Simulation summary

* alpha-Al$_2$O$_3$ (R$\bar{3}$c, No. 167), Zn substitutional on Al complexed with a N substitutional on O, charge 0, spin 1, about C1 symmetry, nucleus: O with 3 Al at 1.83 to 1.93 Å and 1 Zn at 2.14 Å, 2.68 Å from the atom with the most spin: r²SCAN on HSE06 geometries (remark: in a test radical the isotropic part was over 25% off the all-electron value) isotropic ¹⁷O hyperfine constant A$_{iso}$ -10.5 MHz, ¹⁷O dipolar hyperfine coupling T (A∥ = a$_{iso}$ + 2T) -6.83 MHz